Simulation summary

With DFT (r2SCAN), we obtain for Y_Ca in Ca2MnNi4Ge3 (#21) (1-in-6 replacement) (remark: not the ground state) a DOS within ~0.4 eV of EF of 0.624 states/eV per atom, a spin polarisation in the vicinity of the Fermi level of 0.33 %, a net spin magnetization integrated over the cell of 11.89 Bohr magnetons and a maximum site-projected spin moment of 3.875 Bohr magnetons.
Calculations on Sb_P[0] (next to 6 Ti) in ZrTi3Sb2P2 (#156) (32-atom supercell) with DFT (PBEsol) yield a DOS within ~0.4 eV of EF of 0.427 states/eV per atom.
Calculations on Se substituting for N in TaMoN (P4/nmm) (12.5% Se) with mBEEF yield a DOS within ~0.4 eV of EF of 0.276 states/eV per atom.
Calculations on P_C (site 1 of 2) in Nb4GaC3 (#194) (with 16.7% phosphorus) with DFT (r2SCAN) yield a DOS within ~0.4 eV of EF of 0.382 states/eV per atom.